[DFT-r2SCAN] Al3Ir (No. 194), unsupported 1.07-nm-thick nanosheet with (11-20) faces, made, 5 atomic layers (remark: this method missed its lab check on elements' work functions): WF = 4.64 eV
[RPBE on rescaled PBEsol geometries] Co (cobalt) (No. 194), unsupported 0.79-nm-thick nanosheet with (0001) faces, made, 4 atomic layers, with 9.6 O atoms/nm² adsorbed in an ordered layer on the top face (remark: this method missed its lab check on elements' work functions): WF (avg. of top and bottom faces) = 5.34 eV
[PBEsol on rescaled r2SCAN geometries] Al3Ti (titanium trialuminide) (No. 139), free-standing [110] nanowire (d = 0.94 nm), D022 structure, 24 atoms per repeat, as Al18Ti6 (remark: this method missed its lab check on elements' work functions): WF = 4.07 eV
[RPBE on rescaled r2SCAN geometries] HfSi2 (hafnium disilicide) (No. 63), free-standing [001] nanowire (d = 0.92 nm), 15 atoms per repeat, as Hf5Si10 (remark: this method missed its lab check on elements' work functions; partly reconstructed from the ideal cut): WF = 4.21 eV
[r2SCAN+rVV10] initially bare Pd(111), after adsorbing 3.8 O per nm², 0.79 nm² cell (remark: its electronic state is in doubt; r2SCAN+rVV10's magnetism here may be an artefact; this method missed its lab check on level shifts): work function (WF) = 5.83 eV, work function change upon surface modification = 0.58 eV
[DFT-r2SCAN] TaC (tantalum monocarbide) (No. 225), free-standing [110] nanowire (d = 0.6 nm), 8 atoms per repeat, as Ta4C4 (remark: this method missed its lab check on elements' work functions; magnetic here, unlike the bulk, perhaps spuriously): WF = 3.96 eV
[DFT-r2SCAN] NbAs (niobium arsenide) (No. 109), unsupported 1.13-nm-thick nanosheet with (112) faces, made, 10 atomic layers, unlike faces with the top one Nb-terminated, with 3.2 N atoms/nm² adsorbed in an ordered layer on the top face (remark: this method missed its lab check on elements' work functions; magnetic here, unlike the bulk, perhaps spuriously): WF (avg. of top and bottom faces) = 4.78 eV
[DFT-r2SCAN] Ag (Fm-3m), free-standing 1.19 nm thick (111) film, 5 atomic layers, with 6.9 F atoms/nm² adsorbed in an ordered layer on the top face (remark: this method missed its lab check on elements' work functions): WF (avg. of top and bottom faces) = 5.51 eV
[RPBE on rescaled r2SCAN geometries] Ta2N (ditantalum nitride) (No. 164), unsupported 1.78-nm-thick nanosheet with (10-10) faces, made, 20 atomic layers, both faces Ta-terminated and cut 0.89 Å above the next Ta layer (remark: this method missed its lab check on elements' work functions): WF = 4.10 eV
[rev-vdW-DF2] adlayer of MoCp on Si-terminated Mo5Si3(110), 1.68 nm² cell (remark: a forced packing, past saturation): work function for an areal density of 6.0 adsorbates per nm² = 4.19 eV, q_Bader per adsorbate (average, 6.0 nm⁻²) = 0.08 e
[rev-vdW-DF2] layer of adsorbed CH3C on the Al/Cu-terminated (101) facet of θ-CuAl2, 1.41 nm² cell (remark: the surface itself rearranges): work function for an areal density of 8.5 adsorbates per nm² = 3.97 eV, q_Bader per adsorbate (average, 8.5 nm⁻²) = -1.75 e, work function for an areal density of 9.9 adsorbates per nm² = 3.72 eV, q_Bader per adsorbate (average, 9.9 nm⁻²) = -1.77 e
[RPBE on rescaled r2SCAN geometries] ScAl (No. 221), free-standing [100] nanowire (d = 0.76 nm), 8 atoms per repeat, as Al4Sc4 (remark: this method missed its lab check on elements' work functions): WF = 3.55 eV
[RPBE on rescaled r2SCAN geometries] TiSi2 (titanium disilicide) (No. 70), unsupported 0.62-nm-thick nanosheet with (010) faces, made, with a the shortest axis and c the longest, 9 atomic layers, both faces Si-terminated and cut 0.72 Å above the next Ti layer, with 4.9 O atoms/nm² adsorbed in an ordered layer on the top face (remark: this method missed its lab check on elements' work functions): WF (avg. of top and bottom faces) = 4.70 eV
[rev-vdW-DF2] CH3CH(CH2)CH3 adlayer on the Al/Cu-terminated (001) surface of η2-CuAl (axis setting b < c < a), 1.23 nm² cell: work function for an areal density of 0.8 adsorbates per nm² = 4.05 eV, q_Bader per adsorbate (average, 0.8 nm⁻²) = -0.75 e, work function for an areal density of 1.6 adsorbates per nm² = 4.06 eV, q_Bader per adsorbate (average, 1.6 nm⁻²) = -0.75 e, work function for an areal density of 2.4 adsorbates per nm² = 4.04 eV, q_Bader per adsorbate (average, 2.4 nm⁻²) = -0.74 e
[RPBE on rescaled r2SCAN geometries] Al3Hf (No. 139), free-standing [110] nanowire (d = 0.79 nm), D022 structure, 16 atoms per repeat, as Al12Hf4 (remark: this method missed its lab check on elements' work functions; run without spin, though it may be magnetic): WF = 3.77 eV
[rev-vdW-DF2] CH adlayer on Al-terminated D0₂₃ ZrAl3(110), 1.47 nm² cell (remark: the surface itself rearranges): work function for an areal density of 10.2 adsorbates per nm² = 4.28 eV, q_Bader per adsorbate (average, 10.2 nm⁻²) = -1.99 e
[RPBE//r2SCAN+rVV10] initially bare Nb(110), after adsorbing 13.0 H per nm², 0.92 nm² cell (remark: r2SCAN+rVV10 missed its lab check on level shifts): work function (WF) = 4.30 eV, work function change upon surface modification = -0.09 eV
[RPBE on rescaled r2SCAN geometries] OsSi (osmium monosilicide) (No. 221), unsupported 0.21-nm-thick nanosheet with (110) faces, made, 1 atomic layer (remark: this method missed its lab check on elements' work functions): WF = 5.15 eV
[rev-vdW-DF2] an adlayer of NiCp on Al-terminated NiAl(100), 1.0 nm² cell: work function for an areal density of 1.0 adsorbates per nm² = 3.70 eV, q_Bader per adsorbate (average, 1.0 nm⁻²) = -1.40 e, work function for an areal density of 2.0 adsorbates per nm² = 3.50 eV, q_Bader per adsorbate (average, 2.0 nm⁻²) = -1.44 e, work function for an areal density of 3.0 adsorbates per nm² = 3.40 eV, q_Bader per adsorbate (average, 3.0 nm⁻²) = -1.42 e